{"compound": "plumbous bromide", "system": "two-dimensional crystal, two layers, turned 180°, Br over a deeper Br", "method": "rev-vdW-DF2", "interlayer binding energy of the bilayer [J m-2]": 0.161}
{"compound": "ILuPTl", "system": "two-dimensional crystal, two layers, parallel, Tl over I", "method": "rev-vdW-DF2", "interlayer binding energy of the bilayer [J m-2]": 0.148}